When the reaction CH3* + O* → CH2* + OH* on Mo(321) is calculated with harmonic transition-state theory on optB88-vdW//rev-vdW-DF2 (remark: the same calculation in rev-vdW-DF2 missed its lab check on barriers), the log10 of the forward rate constant in s⁻¹ (200 °C, per site at unit coverages) is -1.7, the log10 of the forward rate constant in s⁻¹ (300 °C, per site at unit coverages) is 0.9, the log10 of the forward rate constant in s⁻¹ (400 °C, per site at unit coverages) is 2.6 and the log10 of the backward rate constant in s⁻¹ (300 °C, per site at unit coverages) is 7.1.
We ran harmonic transition-state theory on r2SCAN+rVV10//rev-vdW-DF2 on breakdown of RuCl2(CO)2* into RuCl2(CO)* and CO* on an Ru(0001) surface carrying a preadsorbed Cl layer of 5.9 atoms per nm² (1.02 nm² surface supercell) (remark: the same calculation in rev-vdW-DF2 missed its lab check on clean surfaces' barriers; the barrier may be too high, as the path starts above the reactants' lowest state; the saddle has no imaginary mode on a rigid slab; the barrier may be too low, as DFT didn't follow the whole path; an earlier saddle may be higher) and found that its log10 of the forward rate constant in s⁻¹ (200 °C) is -0.1, its log10 of the forward rate constant in s⁻¹ (300 °C) is 2.1 and its log10 of the forward rate constant in s⁻¹ (400 °C) is 3.6.
When the reaction Mo(CO)6* → Mo(CO)5* + CO* on Si-terminated tetragonal MoSi2(112) is calculated with harmonic transition-state theory on rev-vdW-DF2 (remark: this method missed its lab check on barriers), the log10 of the forward rate constant in s⁻¹ (200 °C) is 5.1, the log10 of the forward rate constant in s⁻¹ (300 °C) is 6.4, the log10 of the forward rate constant in s⁻¹ (400 °C) is 7.3, the log10 of the backward rate constant in s⁻¹ (300 °C, per site at unit coverages) is 1.3 and the log10 of the reaction probability per collision from the gas (300 °C) is -7.5.
When the reaction Al(N(CH3)2)2(Cp)* → Al(N(CH3)2)(Cp)* + N(CH3)2* on Al-terminated γ-TiAl(110) is calculated with harmonic transition-state theory on RPBE//rev-vdW-DF2, the log10 of the forward rate constant in s⁻¹ (200 °C) is 10.1, the log10 of the forward rate constant in s⁻¹ (300 °C) is 10.7, the log10 of the forward rate constant in s⁻¹ (400 °C) is 11.1, the log10 of the backward rate constant in s⁻¹ (300 °C, per site at unit coverages) is 4.7 and the log10 of the reaction probability per collision from the gas (300 °C) is -4.3.
We ran harmonic transition-state theory on r2SCAN+rVV10//rev-vdW-DF2 on the ligand dissociation step RhO(Me-amd)(ad) → RhO(ad) + Me-amd(ad) on rhodium (111) (Me-amd: N,N'-dimethylacetamidinate) (remark: the same calculation in rev-vdW-DF2 missed its lab check on barriers; the slab's lower magnetic state isn't used) and found that its log10 of the forward rate constant in s⁻¹ (200 °C) is 6.5, its log10 of the forward rate constant in s⁻¹ (300 °C) is 7.8, its log10 of the forward rate constant in s⁻¹ (400 °C) is 8.8 and its log10 of the backward rate constant in s⁻¹ (300 °C, per site at unit coverages) is 11.3.